DFT results

InSbSe3 (Cmc21), sheet, 1 layer
functional: rVV10
hole mass (harmonic mean over directions): 0.364 m_e

Ba3SiS4O (R3m)
functional: r²SCAN+D3(BJ)
remark: doubtful
hole mass (harmonic mean over directions): 2.184 m_e

ordered Ba<sub>1.5</sub>Sr<sub>0.5</sub>CuAsO (Pm, No. 6)
functional: SOGGA11
hole mass (harmonic mean over directions): 0.390 m_e
energy of mixing from Ba2CuAsO and Sr2CuAsO in the P21/m structure: 8.470 meV/atom

ordered CaAl<sub>1.5</sub>Ga<sub>0.5</sub>B<sub>2</sub>O<sub>7</sub> (R3, No. 146)
functional: r2SCAN meta-GGA
remark: doubtful
hole mass (harmonic mean over directions): 5.828 m_e

Al<sub>2</sub>Se<sub>3</sub> (Cmc2<sub>1</sub>, No. 36)
functional: LMBJ
hole mass (harmonic mean over directions): 0.888 m_e

Li<sub>2</sub>LaSbO<sub>4</sub> (Imma, No. 74)
functional: HSE06 hybrid DFT
hole mass (harmonic mean over directions): 0.205 m_e

Na<sub>2</sub>CdSiSe<sub>4</sub> (I-4, No. 82)
functional: DFT (PBEsol)
hole mass (harmonic mean over directions): 1.050 m_e
shear modulus (Hill average): 6.41 GPa
Young's modulus (Hill average): 17.76 GPa
elastic constant C11: 52.02 GPa
elastic constant C12: 23.66 GPa

TlHBr<sub>2</sub> (I4/mcm, No. 140)
functional: TASK
hole mass (harmonic mean over directions): 0.751 m_e

RaAs<sub>2</sub>O<sub>6</sub> (P-31m, No. 162)
functional: BEEF-vdW
hole mass (harmonic mean over directions): 2.403 m_e

Sr<sub>5</sub>SnS<sub>6</sub> (C2/m, No. 12)
functional: DFT (PBEsol)
remark: doubtful
hole mass (harmonic mean over directions): 2.068 m_e

HgTeCl (P-1, No. 2)
functional: r²SCAN+D3(BJ)+SOC
hole mass (harmonic mean over directions): 0.313 m_e

ZrS<sub>2</sub> (R-3m, No. 166), isolated sheet, 2 layers thick
functional: N12
hole mass (harmonic mean over directions): 0.287 m_e

K<sub>2</sub>CuCoH<sub>6</sub> (P-3m1, No. 164)
functional: DFT (PBEsol)
remark: doubtful
hole mass (harmonic mean over directions): 1.818 m_e

Tl2MnBr2Cl4 (I4/mmm)
functional: DFT-LDA
hole mass (harmonic mean over directions): 0.606 m_e
largest spin moment on one atom: 2.661 μB
magnetocrystalline anisotropy (positive for an easy axis): -0.084 meV/atom
magnetocrystalline anisotropy per volume (positive for an easy axis): -0.569 MJ/m³
orbital moment of the most magnetic element: -0.001 μB
energy of mixing from Tl2MnBr6 and Tl2MnCl6 in the Fm-3m structure: 0.558 meV/atom

In3GaSe4 (Cm), sheet, 1 layer
functional: DFT-LDA
remark: doubtful
hole mass (harmonic mean over directions): 5.648 m_e

Al<sub>3</sub>In<sub>3</sub>PAs<sub>5</sub> (P1, No. 1)
functional: DFT (PBEsol)
hole mass (harmonic mean over directions): 0.180 m_e
energy of mixing from In6PAs5 and Al6PAs5 in the R3 structure: 8.402 meV/atom

Cu<sub>2</sub>AlBSe<sub>4</sub> (I-4, No. 82)
functional: r2SCAN meta-GGA
hole mass (harmonic mean over directions): 0.496 m_e

HfSe<sub>2</sub>I<sub>2</sub> (P-1, No. 2)
functional: vdW-DF
hole mass (harmonic mean over directions): 1.196 m_e

ordered CdSe<sub>0.125</sub>Te<sub>0.875</sub> (Pmm2, No. 25)
functional: r2SCAN meta-GGA
hole mass (harmonic mean over directions): 0.236 m_e
median energy of the optical transitions: 4.662 eV

Nb<sub>2</sub>FePtSn<sub>2</sub> (I-42d, No. 122)
functional: r2SCAN meta-GGA
hole mass (harmonic mean over directions): 1.085 m_e
shear modulus (Hill average): 72.40 GPa
Young's modulus (Hill average): 190.3 GPa
elastic constant C11: 277.4 GPa
elastic constant C12: 122.9 GPa
elastic constant C13: 114.7 GPa

ordered Mg<sub>0.25</sub>Cd<sub>0.75</sub>Te (P-43m, No. 215)
functional: DFT-LDA
hole mass (harmonic mean over directions): 0.204 m_e

LaH<sub>2</sub>Cl (R-3m, No. 166), isolated sheet, 2 layers thick
functional: r²SCAN+D3(BJ)
hole mass (harmonic mean over directions): 0.346 m_e

YTaN<sub>2</sub>O (Pmc2<sub>1</sub>, No. 26)
functional: WC
hole mass (harmonic mean over directions): 0.899 m_e

chalcopyrite CdSiAs<sub>2</sub>
functional: GLLB-SC
hole mass (harmonic mean over directions): 0.162 m_e